Calculated properties

ωB97X-D3(BJ) run on abstraction reaction CH3 + Sn(N(CH3)2)4 → Sn(CH3NCH2)(N(CH3)2)3 + CH4 (gas phase) finished: d(C-H) for the reacting bond of reactant 1 = 1.11 Å, BO_Mayer(C–H) of the reacting bond in reactant 1 = 0.95, Sn partial charge in the first reactant (Hirshfeld scheme) = 0.66 e, Hirshfeld charge q(C) at the first reactant's reaction site = -0.07 e
optB88-vdW//rev-vdW-DF2 run on WCl6* → WCl5* + Cl* step on Si-terminated t-WSi2(112) at a CH3 precoverage of 4.8 nm⁻², 1.24 nm² cell (remark: the same calculation in rev-vdW-DF2 missed its lab check on clean surfaces' barriers; the barrier may be too high, as the path starts above the reactants' lowest state; the layer rearranges into a higher form than its reference, and a lower one may exist; it binds differently on the clean surface) finished: transition-state destabilisation relative to the clean surface, both energies referenced to the gas (positive = less stable) = 1.87 eV